DFT results

At the hybrid DFT (HSE06) level, Ni in an interstitial position in CuAu-ordered GaAlAs<sub>2</sub> (alloy with ordered site occupancies) shows a shortest Ni–As bond length, q = +1 of 2.33 angstrom and a shortest Ni–As bond length, q = 0 of 2.38 angstrom.